{"formula": "WPtCu", "sg": "P4/nmm", "case": "(110) plane strained biaxially by +1%", "xc": "MACE-MPA-0 (machine-learned potential)", "volume per atom [Å³/atom]": 15}
{"formula": "Hg2Ge2P3As", "sg": "C2", "xc": "HSE06", "volume per atom [Å³/atom]": 23}
{"formula": "MgZn₈", "sg": "I4/mmm", "xc": "GAM", "volume per atom [Å³/atom]": 16}
{"formula": "InAlTe₂", "sg": "R3̄m", "xc": "MACE-MPA-0 (machine-learned potential)", "Hill shear modulus [GPa]": 17.38, "Hill Young's modulus EH [GPa]": 44.72, "C11 [GPa]": 64.04, "C12 [GPa]": 22.83, "C13 [GPa]": 26.16, "C33 [GPa]": 41.46}